ZrSi2 (Cmcm), interstitial Cl, another low site, Cl takes a site of Si and pushes that atom out, Cl next to 2 Zr and 7 Si, host Si displaced off the lattice sites, 0.58 Å from the nearest ideal Si site by r²SCAN → Cl vibrational energy ħω (lowest of three modes, frozen host lattice) 18 meV, Cl LVM energy (middle of 3 modes, fixed host) 21 meV, highest vibrational mode energy ħω of Cl (host atoms fixed) 42 meV
Ti2N (P42/mnm), interstitial Cl, another low site, Cl next to 6 Ti and 2 N, 1.77 Å from the nearest ideal Ti site by r²SCAN → Cl vibrational energy ħω (lowest of three modes, frozen host lattice) 26 meV, Cl LVM energy (middle of 3 modes, fixed host) 41 meV, highest vibrational mode energy ħω of Cl (host atoms fixed) 59 meV